Q: What does r2SCAN ΔSCF on r2SCAN+rVV10 geometries give for a surface Ge atom (bonded to 3 Si, and to In of the adsorbate; 0.3 Å below the adsorbate-free surface's top heavy atom) beside reacted InMe3 (split into CH3In (on Ge and Si), CH3 (on Ge) and CH3 (on Si)) on clean p(2×2)-reconstructed Si₀.₅Ge₀.₅(100) surface with asymmetric dimers (θ = 0.82 nm⁻²) (remark: its lab check passed, but had no case like this; one random arrangement of the alloy; a 3p hole stands in for the 3d one; other products may be lower)?
A: The binding energy Eb of the germanium 3d5/2 level with respect to the vacuum level of the surface without adsorbates (calibrated to one measured line) is 33.63 eV, the Ge 3d5/2 relative binding energy (substrate line set to zero) is -0.29 eV, the initial-state part of BE(Ge 3d5/2) − BE(substrate Ge 3d5/2) is -0.27 eV and the Ge 3d5/2 XPS shift due to final-state effects, measured from the substrate's own peak is -0.02 eV.

Q: What does optB88-vdW//rev-vdW-DF2 give for CH3CHCH2 adsorbed on Ir(211) precovered with 7.3 CO per nm² (1.09 nm² cell) (remark: the same calculation in rev-vdW-DF2 missed its lab check on clean surfaces; the layer rearranges into a higher form than its reference, and a lower one may exist; the layer has a lower arrangement that the search missed)?
A: The adsorption energy E_ads (negative = bound) is -1.49 eV and the change in adsorption energy relative to the clean surface (positive = weaker binding) is 0.47 eV.

Q: What does HSE give for P in an interstitial position in monoclinic HfO₂ (defect charge of +3)?
A: The minimum phosphorus–oxygen separation r_min is 1.58 Å, the k_stretch(P–O) for the nearest O is 27.2 eV/Å², the interatomic distance r(P–O) to the 2nd through 3rd closest O atoms is 1.60 Å, the radial force constant kr between P and each of the 2nd to 3rd closest neighbouring O atoms is 21.7 eV/Å², the minimum phosphorus–hafnium separation r_min is 2.44 Å and the k_stretch(P–Hf) for the nearest Hf is 18.1 eV/Å².

Q: What does r2SCAN+rVV10 with HSE06 band edges give for a Sb substitutional on Mg in ZnMgSe₂ in P4̄m2, No. 115 (alloy with an ordered atomic arrangement)?
A: The lower end of the stable charge-state range is -1 e.

Task: estimate the r2SCAN ΔSCF on HSE06 geometries result for an O atom (bonded to 4 Ga at 1.90 to 2.19 Å; 4.8 Å from the defect's centre; 3.5 Å into the β-Ga2O3 from the interface) at an O vacancy (charge +2; 3.1 Å into the β-Ga2O3 from the interface) in a stack of a-Al₂O₃/β-Ga₂O₃(2̄01) (remark: atoms' shifts narrowly missed their lab check; one small model of the interface; the glass has partly ordered).
Answer: XPS binding-energy shift of O 1s from the same atom's defect-free value 0.58 eV

Task: estimate the r2SCAN+rVV10//rev-vdW-DF2 result for AlF(ad) + H(ad) → Al(ad) + HF(ad) on Al/Ru-terminated RuAl(110) (remark: the same calculation in rev-vdW-DF2 missed its lab check; the slab's lower magnetic state isn't used).
Answer: Ea relative to separately adsorbed reactants 2.53 eV

Task: estimate the r2SCAN on r2SCAN+rVV10 geometries result for the adsorbed product of the step SiCl3* → SiCl2* + Cl* (earlier: Si2Cl6 dissociates at its bond to SiCl3; SiCl3 = trichlorosilyl) on p(2×2) asymmetric-dimer reconstruction of clean Si(100) (θ = 0.85 nm⁻²) (remark: the product may have lower forms).
Answer: E_vac(with adsorbate) − E_vac(without adsorbate) 0.24 eV

Q: What does RPBE-D3//r2SCAN+rVV10 give for CF₂ on clean amorphous Al₂O₃ (coverage 0.90 per nm², reacted: split into CF (on Al and O) and F (on Al), 1 C-F bond opened) (remark: not checked against measurements; one small patch, and a learned potential made the glass; other products may be lower)?
A: The energy change on reactive adsorption of the gas-phase molecule (negative if exothermic) is -3.26 eV.

Task: estimate the LAK on r2SCAN geometries result for an O atom (bonded to 2 Ga and 1 Zn; 3.56 Å from the defect) at interstitial H (charge +1; as a hydroxyl; nearest metals Ga at 2.3 Å, Ga at 2.4 Å, Ga at 2.6 Å, Ga at 3.3 Å and Ga at 3.3 Å) in amorphous oxide of Ga and Zn in the atomic ratio 2:1 (remark: such values missed their lab check; a learned potential made the glass).
Answer: ¹⁷O NMR quadrupolar coupling parameter C_Q 3.78 MHz

Q: What does r2SCAN+rVV10 give for fluorinated MgO(111) (13.1 nm⁻² bridging F) after adsorption of 4.4 nm⁻² HF (periodic surface cell, 0.92 nm² in area) (remark: a rebuilt layer, which a real surface needn't reach)?
A: The number of broken back bonds per cell is 16.

Q: What does r²SCAN give for a Ga atom (bonded to 4 O; 3.98 Å from the defect) at interstitial H (charge -1; as H on metal; nearest metals Zn at 1.6 Å, In at 1.9 Å, In at 3.0 Å, In at 3.4 Å and In at 3.5 Å) in amorphous In-Ga-Zn-O (In:Ga:Zn = 3:1:1) (remark: such values missed their lab check; a learned potential made the glass; usually not the lowest form at this charge)?
A: The ⁷¹Ga C_Q is 10.0 MHz and the EFG tensor asymmetry is 0.49.

Task: estimate the GGA-PBEsol result for randomly distributed substitutional Ni on Al sites in ScAl₃ in Pm3̄m, No. 221 (concentration 16% on the aluminum sublattice, 12.0 per 100 sites overall).
Answer: typical dNN(Ni–Ni) 2.92 Å, typical shortest Ni–Sc distance for each Ni atom 2.79 Å, typical shortest Ni–Al distance for each Ni atom 2.64 Å, typical dNN(Sc–Sc) 3.96 Å, typical shortest Sc–Al distance for each Sc atom 2.79 Å and typical dNN(Al–Al) 2.74 Å

Q: What does PBEsol ΔSCF on HSE06+D3(BJ) geometries give for an O atom (bonded to 3 Hf at 2.03 to 2.19 Å; 4.4 Å from the defect's centre; 6.6 Å into the amorphous HfO2 from the interface) at an O vacancy (charge +2; 5.1 Å into the amorphous HfO2 from the interface) in a stack of a-HfO₂-coated MoS₂ monolayer (remark: atoms' shifts narrowly missed their lab check; one small model of the interface; includes a wider rearrangement of the stack)?
A: The core-level shift (CLS) of O 1s from its mean binding energy inside the pristine (defect-free) amorphous HfO₂ is 0.34 eV, the initial-state contribution to the O 1s core-level shift relative to the mean line position inside defect-free amorphous HfO₂ is 0.36 eV and the final-state shift ΔEFS(O 1s) vs. the mean line inside a-HfO₂ without the defect is -0.02 eV.

Q: What does r2SCAN+rVV10//rev-vdW-DF2 give for CH₃CH(CH₃)OH(ads) on O-precovered Mo(110) with an O areal density of 10.7 × 10^14 cm⁻² (slab area 1.12 × 10⁻¹⁴ cm² per cell) (remark: the same calculation in rev-vdW-DF2 missed its lab check on clean surfaces; the layer has a lower arrangement that the search missed)?
A: The adsorption energy E_ads (negative = bound) is -1.52 eV.

Q: What does r2SCAN+rVV10 give for one S atom on freestanding graphene with a single-ring hole passivated by 6 H atoms, one on each rim atom (at the penetration transition state)?
A: The magnetic moment from the integrated net spin density is 0.00 μB.

Q: What does r2SCAN+rVV10 give for the ligand transfer Cl* + CH3COOH → CH3COO* + HCl, which hands CH3COO to a top Ni atom (originally bonded to 5 Cl) on NiCl₂ (101̄4) surface (periodic surface cell, 1.44 nm² in area)?
A: The Bader charge on the reacting Ni atom in the transition state is 1.18 e, the Bader charge on the reacting Cl atom in the transition state is -0.29 e and the Bader charge on the reacting H atom in the transition state is 0.37 e.

Q: What does r2SCAN on HSE06 geometries give for a La–Ta defect pair (La_Zr–Ta_Zr) in monoclinic ZrO₂ in P2₁/c, No. 14 (charge +1, spin 1/2, about C1 symmetry, nucleus: O with 1 O at 2.09 Å, 1 Ta at 2.12 Å and 3 Zr at 2.22 to 2.71 Å, with the most spin) (remark: a lower, rearranged state exists; in a test radical the isotropic part was over 25% off the all-electron value)?
A: The isotropic hyperfine parameter a for ¹⁷O is -93.9 MHz and the A_dip(¹⁷O) (A∥ = A_iso + 2A_dip) is -85.4 MHz.

Q: What does HISS give for substitutional B on the Si site with added H near the HfO₂/Si(001) interface (a-HfO₂, 0.0 Å from interface 1 = upper Si(001) surface in contact with HfO₂) (remark: one site in one model; one charge is only metastable; the passivant doesn't stay bonded at the defect; the same calculation in HSE06 missed its lab check)?
A: The thermodynamic charge-state transition energy (0/-1) from the top of the silicon valence band is 2.50 eV and the thermodynamic charge-state transition energy (0/-2) from the top of the silicon valence band is 1.57 eV.

Task: estimate the HSE result for an In substitutional on C in Si₂CN₄ in Aea2, No. 41 (Δμi = 0 for all elements, relative to the elemental phases) (remark: not checked against measurements).
Answer: defect formation energy of the -2 charge state for EF at the valence band edge 11.55 eV and defect formation energy of the -3 charge state for EF at the valence band edge 16.07 eV

Q: What does rev-vdW-DF2 give for the reaction Ti(N(CH3)2)2Cl2* → Ti(N(CH3)2)2Cl* + Cl* on Si-terminated C54-TiSi2(111) precovered with 17.6 Ti per nm² (1.36 nm² cell) (remark: the program warned about an electronic state)?
A: The d(Ti–Cl) at the transition state for the bond being cleaved is 2.86 Å, the ν‡ (magnitude of the imaginary frequency, fixed slab) is 66 1/cm and the E_ZPE(TS) − E_ZPE(IS) is -0.01 eV.

Task: estimate the transition-state theory on r2SCAN+rVV10 result for the reaction Si-N + H2 → Si-H + H-N of one molecule with one Si-N bond in Hf₂Si₂O₅N₂ in non-crystalline form (at one 1.74 Å bond picked as typical, with the attacked Si bonded to 1 O and 3 N, and the leaving N to 2 Si and 1 Hf at angles of 91° and 138° to the bond) (remark: not checked against measurements; a learned potential made the glass; other bonds change too; the search is unsure in glasses with a metal; the attacked bond doesn't fully break; no tunnelling or back reaction).
Answer: lg k at 400 °C (rate constant k in s⁻¹, reactant molecule already beside the bond) -9.1, decadic logarithm of the rate in s⁻¹, normalised per bond, with the dissolved molecules in equilibrium with 1 bar of gas at 400 °C -13.5, lg k at 900 °C (rate constant k in s⁻¹, reactant molecule already beside the bond) -0.2 and decadic logarithm of the rate in s⁻¹, normalised per bond, with the dissolved molecules in equilibrium with 1 bar of gas at 900 °C -5.0

Q: What does rev-vdW-DF2 give for Al(Me-amd)Cl adsorbed on Al-terminated Ni2Al3(10-11) (Me-amd: N,N'-dimethylacetamidinate)?
A: The nearest-neighbour distance from adsorbate Al to surface Al is 2.52 Å, the shortest N–Al bond length between adsorbate and surface is 2.00 Å, the shortest C–Al bond length between adsorbate and surface is 2.05 Å, the adsorbate Al–N bond length is 1.95 Å, the length of the longest C-N bond within the adsorbed species is 1.55 Å and the adsorbate Al–C bond length is 2.50 Å.

Q: What does HSE give for Hf on Si's site near the interface of pseudomorphic Si0.75Ge0.25 on Si(001) (depth 2.0 Å in Si (interface 1), site coordinated by 4 Si) (remark: one site in one model)?
A: The net spin moment of the cell at charge +2 is 0.00 μB, the shortest interatomic distance from the Hf atom to a bonded neighbour, Si, charge state +2 is 2.574 Å and the IAO-based partial atomic charge on Hf at total charge +2 is 0.58 e.

Task: estimate the DD-r2SCAN result for a Zn–H defect pair (Zn_Ga–Hᵢ) in monoclinic Ga₂O₃ (at the Ga site with 4 O neighbors (average distance 1.84 Å), spin moment 1 μB in the +1 charge state and 0 μB in the 0 charge state) (remark: the host also self-traps holes; from an extrapolated curve; such barriers missed their lab check, and real ones can be far lower).
Answer: classical barrier for hole capture at charge state 0 (configuration-coordinate diagram) 0.02 eV

Q: What does HSE give for W in an interstitial position in alpha-GaN (charge +1, spin 1/2, about Cs symmetry, nucleus: Ga with 4 N at 1.93 to 1.95 Å, 4.96 Å from the atom with the most spin, mean of 2 alike) (remark: the isotropic part lacks core polarization)?
A: The ⁶⁹Ga A-tensor eigenvalue of least magnitude is 7.50 MHz, the ⁶⁹Ga principal hyperfine coupling constant (second largest in magnitude) is 7.89 MHz and the largest-magnitude principal value of the ⁶⁹Ga hyperfine tensor is 9.95 MHz.

Q: What does r²SCAN give for a B–B defect pair (B_N–B_N) in h-BN in P6₃/mmc, No. 194 (experimental lattice constants, q = -2) (remark: such values missed their lab check)?
A: The initial-state shift in N 1s core-electron binding energy (ΔCEBE) from its perfect-crystal value, for a single atom 2.4 Å from the defect center is -2.73 eV, the initial-state shift in N 1s core-electron binding energy (ΔCEBE) from its perfect-crystal value, for a single atom 2.6 Å from the defect center is -1.99 eV, the initial-state shift in N 1s core-electron binding energy (ΔCEBE) from its perfect-crystal value, for a single atom 3.3 Å from the defect center is -1.90 eV, the N 1s ΔBE (initial state, defective minus perfect crystal, 3-atom average at 3.4 Å from the defect center) is -1.87 eV and the N 1s ΔBE (initial state, defective minus perfect crystal, 2-atom average at 3.7 Å from the defect center) is -1.63 eV.

Q: What does LAK on r2SCAN geometries give for a Ga atom (bonded to 4 O; 3.14 Å from the defect) at an O vacancy (charge 0; the missing O was bonded to 1 In and 2 Ga; nearest metals In at 1.7 Å, Ga at 1.8 Å, Ga at 2.8 Å, Ga at 3.1 Å and In at 3.3 Å) in amorphous oxide of In and Ga in the atomic ratio 1:2 (remark: such values missed their lab check; a learned potential made the glass; includes a lasting rearrangement of the glass)?
A: The ⁷¹Ga C_Q is 13.4 MHz.

Task: estimate the optB88-vdW on rev-vdW-DF2 geometries result for an ordered monolayer of the alkene C13H26O (Ge-H* + R-CH=CH2 → Ge-CH2CH2R*, R = 11-hydroxyundecyl) on Ge(100)-(2×1):H with one H per dimer Ge (3.13 molecules/nm², 1 per cell) (remark: this kind of calculation missed its lab check; such changes were mostly too negative).
Answer: work function shift ΔΦ on coating (vacuum-level step, excluding band bending) -0.25 eV

Q: What does rev-vdW-DF2 give for the band of the Si-O stretch of OH bonded to Si (mixed with the motion of the slab's own bonds; the lower in wavenumber of 2 such; one mode per cell) at the reacting site before the step O-HfI3* + H2O → O-HfI2(OH)* + HI (earlier: HfI4 binds at O-H and loses I as HI) on α-cristobalite SiO₂(101) slab bearing 4.9 single silanols (≡Si-OH) per square nanometer of surface (computational cell 1.6 nm² in area) (remark: such values missed their lab check in r2SCAN+rVV10)?
A: The harmonic frequency is 905 1/cm.

Task: estimate the ωB97M-V/SMD//B3LYP-D4 result for the aqueous cleavage of the Si-O bond of Si(NH2)2(OH)-OSiH3 (a cluster model of silicon oxynitride) by OH⁻ with N(CH3)4⁺ (3 further explicit waters, etchant at 1 mol/L, its parts already together, associative path) (remark: this method missed its lab check).
Answer: electronic energy ΔE of the prereaction complex referenced to the free reactants -77.4 kJ/mol, electronic energy of transition state 1 (silicon–oxygen bond formation) referenced to the infinitely separated reactants -22.7 kJ/mol, E_elec rel. to isolated reactants (INT, adduct) -76.4 kJ/mol, electronic energy of the second transition state (Si–O bond breaking) with respect to the isolated reactants -45.2 kJ/mol and electronic energy of the product complex relative to the isolated reactants -82.4 kJ/mol

Task: estimate the r2SCAN on HSE06 geometries result for a vacancy–H defect pair (V_P–Hᵢ) in 3C-GaP (charge -1, spin 1/2, about Cs symmetry, nucleus: H with 1 Ga at 1.59 Å, part of the defect, 2.29 Å from the atom with the most spin).
Answer: isotropic hyperfine constant a of the ¹H nucleus -22.5 MHz, ¹H anisotropic hyperfine constant b (A∥ = a + 2b) 8.46 MHz and net spin within the atom's Voronoi cell 0.082 electrons

Task: estimate the r2SCAN+rVV10//rev-vdW-DF2 result for MoF6 adsorbed on Si-terminated Mo3Si(110) precovered with 14.8 H per nm² (1.35 nm² cell) (remark: the same calculation in rev-vdW-DF2 missed its lab check on clean surfaces).
Answer: adsorption energy E_ads (negative = bound) -2.56 eV and change in adsorption energy relative to the clean surface (positive = weaker binding) 0.02 eV